Simulation summary

Formula & Symmetry & Theory & Bulk modulus [GPa] \\
\hline
Cr2FePd2 & Cmcm & PBEsol & 201 \\
CsGaBr3 & P-1 & PBEsol & 7 \\
rhombohedral Al1 Cd1 P1 Se1 & R3m, No. 160 & PET-OMat-S (machine-learned potential) & 60 \\
tetragonal O5 Sc2 Sr2 & P4/mmm, No. 123 & rigid-ion Morse (force field) & 119 \\
TaNb5N6 & P-6 & HSE06 & 321 \\
trigonal Ag2 Ga2 La1 Mg1 & P-3m1, No. 164 & PBEsol & 76 \\
tetragonal As1 Ba1 Co2 Sb1 & I4mm, No. 107 & HSE06 & 74 \\
hexagonal Ge2 Pd6 Si1 & P-62m, No. 189 & MACE-MPA-0 (machine-learned potential) & 160 \\
GaAl6N3As4 & C2/m & PET-OMat-S (machine-learned potential) & 76 \\
tetragonal S1 Sc1 Zr1 & P4/nmm, No. 129 & SevenNet-0 (machine-learned potential) & 95 \\
CuZnAlSe3 & Cm & PBEsol & 70 \\
trigonal As4 Ba3 Cu2 Mg2 & P-3m1, No. 164 & PET-OMat-S+D3(BJ) (machine-learned potential) & 52 \\